With MS2, we obtain for LaPtAlO₆ (P312, #149) (remark: doubtful: it includes the strain energy of another functional's geometry) an enthalpy of formation of -2.08 eV atom⁻¹.
With rev-vdW-DF2, we obtain for Nb₂WS₄Te₂ (P3m1, #156) an enthalpy of formation of -0.81 eV atom⁻¹.
Calculations on TiSnPt₂S₈ (C2/m, #12) with DFT (r2SCAN) yield an enthalpy of formation of -0.68 eV atom⁻¹.
Calculations on Ru₅Ni₂Sn₄ (P3m1, #156) with PET-OMat-S (machine-learned potential) yield an enthalpy of formation of 0.08 eV atom⁻¹.
Calculations on YSc2In2N5 (R3m) with LAK yield an enthalpy of formation of -1.17 eV atom⁻¹.
With PET-OMAD-S (machine-learned potential), we obtain for NbMoAl6 (Cmmm) an enthalpy of formation of -0.35 eV atom⁻¹.
When PtO (P42/mmc) is measured, the formation enthalpy is -71.2 kJ/mol (298 K). With MACE-MPA-0 (machine-learned potential), we obtain for platinous oxide (PtO) (F4̄3m, #216) an enthalpy of formation of 0.47 eV atom⁻¹.
With DFT (r2SCAN), we obtain for Fe₂Ni₁₂AlGa (I4/mmm, #139) (remark: doubtful: it includes the strain energy of another functional's geometry) an enthalpy of formation of -0.24 eV atom⁻¹.
Calculations on KLaZrSnO₆ (P4̄2₁m, #113) with DFT (PBEsol) yield an enthalpy of formation of -2.76 eV atom⁻¹.
With DFT-LDA, we obtain for CsY2TlS4 (P-6m2) (remark: doubtful: it includes the strain energy of another functional's geometry) an enthalpy of formation of -1.79 eV atom⁻¹.
With DFT-LDA, we obtain for PbCuSeF (P4/nmm) an enthalpy of formation of -1.09 eV atom⁻¹.
With DFT-LDA, we obtain for CuInSb (I4mm, #107) (remark: doubtful: it includes the strain energy of another functional's geometry) an enthalpy of formation of 0.17 eV atom⁻¹.
Calculations on TmZnIn (P63/mmc) with DFT (PBEsol) yield an enthalpy of formation of -0.42 eV atom⁻¹.
Calculations on SrLiP (P6₃/mmc, #194) with RPA@r2SCAN (remark: doubtful: it includes the strain energy of another functional's geometry) yield an enthalpy of formation of -1.15 eV atom⁻¹.
Calculations on HfTi₂Si₃ (C2/c, #15) with hybrid DFT (HSE06) (remark: doubtful: it includes the strain energy of another functional's geometry) yield an enthalpy of formation of -0.81 eV atom⁻¹.
With DFT (r2SCAN), we obtain for RhNiP (P4/nmm, #129) an enthalpy of formation of -0.71 eV atom⁻¹.
With rev-vdW-DF2, we obtain for V₄PbSiN₂ (P2/m, #10) (remark: doubtful: it includes the strain energy of another functional's geometry) an enthalpy of formation of -0.59 eV atom⁻¹.
With hybrid DFT (HSE06), we obtain for Be₂SnSiPAs₃ (P1, #1) an enthalpy of formation of -0.29 eV atom⁻¹.
With DFT (PBEsol), we obtain for MgLu₂B₆ (P6₃/mmc, #194) an enthalpy of formation of -0.52 eV atom⁻¹.
With LAK, we obtain for Ba₂Ag₄InSi₃ (P4̄m2, #115) an enthalpy of formation of -0.07 eV atom⁻¹.
Calculations on BaW2O6 (P-31m) with DFT (r2SCAN) yield an enthalpy of formation of -2.43 eV atom⁻¹.
With r2SCAN-L, we obtain for SrPd₃Ge (Imma, #74) (remark: doubtful: it includes the strain energy of another functional's geometry) an enthalpy of formation of -0.60 eV atom⁻¹.
Calculations on Au₅Al₃ (Cmmm, #65) with DFT (PBEsol) yield an enthalpy of formation of -0.30 eV atom⁻¹.
With DFT-LDA, we obtain for Hg₃SeTe₂ (C2, #5) an enthalpy of formation of -0.12 eV atom⁻¹.